Calculated properties

r2SCAN+rVV10 gives monoclinic Ta2K3BS11 [Cc, No. 9] a K 3p PDOS per atom integrated over occupied states of 6.0, a centre of gravity of the occupied K 3p states with respect to the top of the valence band of -12.94 eV, a Ta 5d PDOS per atom integrated over occupied states of 3.7, a B 2p PDOS per atom integrated over occupied states of 2.3, a S 3p PDOS per atom integrated over occupied states of 4.5 and a centre of gravity of the occupied S 3p states with respect to the top of the valence band of -2.52 eV. r2SCAN meta-GGA gives rhombohedral Fe2Gd5B6 [R-3m, No. 166] a Gd 5d PDOS per atom integrated over occupied states of 2.2, an occupied Gd 5d band center relative to the Fermi level of -1.90 eV, a Gd 4f PDOS per atom integrated over occupied states of 7.0, an occupied Gd 4f band center relative to the Fermi level of -5.12 eV, a Fe 3d PDOS per atom integrated over occupied states of 6.8 and an occupied Fe 3d band center relative to the Fermi level of -2.26 eV. r2SCAN meta-GGA gives triclinic Ga4PtY [P-1, No. 2] a Ga 4p PDOS per atom integrated over occupied states of 2.1 and an occupied Ga 4p band center relative to the Fermi level of -3.74 eV. r2SCAN meta-GGA gives monoclinic In5Ni2Nb4 [P2/m, No. 10] a Nb 4d PDOS per atom integrated over occupied states of 4.4, an occupied Nb 4d band center relative to the Fermi level of -2.37 eV, a Ni 3d PDOS per atom integrated over occupied states of 8.8, an occupied Ni 3d band center relative to the Fermi level of -2.45 eV, an In 5s PDOS per atom integrated over occupied states of 1.0 and an occupied In 5s band center relative to the Fermi level of -6.49 eV.